Calculated properties

a mean-field microkinetic model on optB88-vdW//rev-vdW-DF2 (worse than guessing on published processes) run on thermal ALD of RuSi on Ru/Si-terminated CsCl-type RuSi(110) from Ru(chd)(CO)3, then SiH4, then H2, doses: 10 Pa for 2 s then 100 Pa for 10 s then 100 Pa for 10 s, with 5 s purges, chd: 1,3-cyclohexadiene (remark: this model missed its lab check; growth from the precursor alone may be false; the model has no sink for the precursor's carbon, so any that stays limits growth; no growth of RuSi, with solid SiC favoured; that may be false, as this functional puts deposition too far uphill) finished: net number of Ru atoms deposited per unit area per cycle at 100 °C = 0.00 atoms/nm², net number of Si atoms deposited per unit area per cycle at 100 °C = 0.00 atoms/nm², net number of Ru atoms deposited per unit area per cycle at 200 °C = 0.00 atoms/nm², net number of Si atoms deposited per unit area per cycle at 200 °C = 0.00 atoms/nm², net number of Ru atoms deposited per unit area per cycle at 300 °C = 0.097 atoms/nm², net number of Si atoms deposited per unit area per cycle at 300 °C = 0.14 atoms/nm²
r2SCAN-D4//PBE0-D3(BJ) run on gas-phase reaction LiEt → LiH + C2H4 (remark: not checked against measurements; the saddle lies below the separated products) finished: single-step barrier height in enthalpy at 298 K = 57.5 kJ mol⁻¹
HSE06 on r2SCAN geometries run on amorphous indium gallium zinc oxide with an atomic ratio of In:Ga:Zn = 2:1:3, O atom (bonded to 1 In, 1 Ga and 1 Zn; 2.55 Å from the defect) at an O vacancy (charge 0; the missing O was bonded to 1 In, 2 Ga and 1 Zn; nearest metals Ga at 1.5 Å, In at 1.9 Å, Zn at 2.0 Å, Ga at 2.4 Å and In at 3.2 Å) (remark: such values missed their lab check; a learned potential made the glass; the sign means little, as η is near 1) finished: ¹⁷O quadrupolar coupling constant C_Q = 4.55 MHz
hybrid DFT (HSE06) run on 4H-SiC (space group P63mc), interstitial Pd (remark: a lower state may be missing; this method missed its lab check on levels) finished: emission bandwidth at room temperature for electron capture by a center of charge +1 = 0.45 eV
DFT (r2SCAN) run on the coincidence interface of Cu(111) with W(110), matched at 10:8 surface cells, rotated by 5.3°, W strained by -0.3% and -2.3% (remark: this method missed its lab check; an idealized interface) finished: work of adhesion of the interface = 3.78 J/m²
ωB97X-D3(BJ) run on the transition state of the gas-phase ligand exchange Rh(Me-amd)(CO)2 + BH3 → RhH(CO)2 + BH2N(C(CH3)(NCH3))(CH3), singlet path, step 2 of 2; Me-amd: N,N'-dimethylacetamidinate finished: length of the Rh–N bond that is cleaved in the reaction = 2.14 Å, Mayer bond order of the Rh–N bond broken in the reaction = 0.30, length of the B–H bond that is cleaved in the reaction = 2.10 Å, Mayer bond order of the B–H bond broken in the reaction = 0.11, Rh-H bond distance (bond that forms during the reaction) = 1.63 Å, Mayer bond order of the Rh–H bond formed in the reaction = 0.74
ωB97M-V//ωB97X-D3(BJ) run on dissociative attachment process e + SnF4(C2H4) → F⁻ + SnF3(C2H4) in the gas phase (remark: not checked against measurements) finished: reaction threshold energy from thermochemistry at 0 K = 1.27 eV
r2SCAN+rVV10 run on AlHMe2 adsorbed on amorphous Al2O3 with 7.2 OH per nm², 0.90 intact molecules per nm² (remark: one small patch, and a learned potential made the glass; the surface is metastable, as it has a lower form; a bond of the surface opens) finished: deformation energy of the surface = 0.32 eV, distortion energy of the adsorbate, E_dist,ads = 0.43 eV, interaction energy between the distorted adsorbate and distorted surface = -2.89 eV, non-local van der Waals contribution to the adsorption energy = -0.32 eV